Simulation summary

## W(110)/Y2SiO5(−111) interface
r²SCAN+rVV10 results
remark: this method failed a lab check: a work of adhesion's change between two substrates
W_sep: 1.42 J m-2
work of adhesion (capped at twice the metal surface energy): 1.42 J m-2
contact angle: 130 deg

## BiScO3/SrHfO3 heterostructure on a (001) LaScO3 substrate
a dielectric-dependent hybrid + SOC results
valence band offset (BiScO3 relative to SrHfO3): 1.178 eV
calculated bandgap of BiScO3: 3.465 eV
calculated bandgap of SrHfO3: 6.402 eV

## Zr(0001)/Ca-terminated CaZrO3(010) interface
r²SCAN+rVV10 with HSE06 band edges results
φ_Bn: 0.73 eV

## GaSb/a-Al0.6Lu0.4O1.5 interface
dielectric-dependent PBE0 results
remark: a learned potential made the glass; this method failed its lab check
calculated insulator band gap: 6.476 eV

## Se impurity on a mixed (Ge,Si) site at the interface between NiSi0.5Ge0.5(010) and Si0.5Ge0.5(001), incorporated dose: 1.62x10^14 at/cm2
DFT-HSE06 results
remark: a nearly equal site gives another shift; an idealized interface; the same calculation in r2SCAN failed its lab check
E_rel (Ge site, Si0.5Ge0.5 interior, main interface site = 0): 1.38 eV
relative energy ΔE at the substitutional Ge site in the third atomic layer of Si0.5Ge0.5 (main interface site taken as zero): 0.67 eV
relative energy when substituting for Ge in the first Si0.5Ge0.5 atomic layer (main interface site = 0): 0.10 eV
relative energy when substituting for Si in the first NiSi0.5Ge0.5 atomic layer (main interface site = 0): 0.00 eV
E_rel (Ge site, NiSi0.5Ge0.5 interior, main interface site = 0): 0.66 eV

## Hf5Si3(0001)/CaZn2P2(0001) stack
r²SCAN+rVV10 results
shortest film–substrate distance: 2.50 Å
interfacial dipole shift: -0.66 eV

## GaN/a-Hf0.6P0.4O2.2 interface
dielectric-dependent PBE0 results
remark: a learned potential made the glass
calculated insulator band gap: 7.571 eV

## Cu(111)/AlF3(01−12) interface
r²SCAN+rVV10 results
equilibrium interfacial distance d_0: 2.16 Å

## Si0.5625Ge0.40625Sn0.03125/Si on Si(110)
HSE06 + SOC results
conduction band offset (Si relative to Si0.5625Ge0.40625Sn0.03125): -0.020 eV
valence band offset (Si0.5625Ge0.40625Sn0.03125 relative to Si): 0.560 eV
calculated bandgap of Si0.5625Ge0.40625Sn0.03125: 0.583 eV
calculated bandgap of Si: 1.123 eV

## AlF3(10-14)/PbS(110) stack
r²SCAN+rVV10 results
W_sep: 0.64 J m-2
shortest film–substrate distance: 2.42 Å
interfacial dipole shift: 2.68 eV

## GaN/a-Lu0.9Ga0.1O1.5 interface
dielectric-dependent PBE0 results
remark: a learned potential made the glass
calculated insulator band gap: 5.455 eV

## Ti3AlC(100)/InSb(100) stack
r²SCAN+rVV10 results
remark: this method failed a lab check: work of separation
W_sep: 2.04 J m-2

## antimony in gold
DFT-r2SCAN results
rate of change of γ_SF with solute content: -6.535 mJ/m² per at.%
stacking-fault formation energy per unit area in the pure metal: 32.428 mJ/m²
misfit volume ΔV: 7.195 Å³

## Ta(Tc) alloy at 600 K
DFT-r2SCAN results
free energy of grain boundary segregation: -0.152 eV
GB segregation energy at the energetically preferred site: -0.117 eV
misfit volume ΔV: -4.690 Å³

## Nb3B4(001)/BaSrTi2O6(100) [perovskite (110)] stack
r²SCAN+rVV10 results
shortest film–substrate distance: 1.91 Å
interfacial dipole shift: 0.59 eV

## FeS2(100) with an InGaP2(001) [zincblende (100)] overlayer
r²SCAN+rVV10 with HSE06 band edges results
valence band offset (InGaP2 relative to FeS2): 1.13 eV
conduction band offset (InGaP2 relative to FeS2): 0.67 eV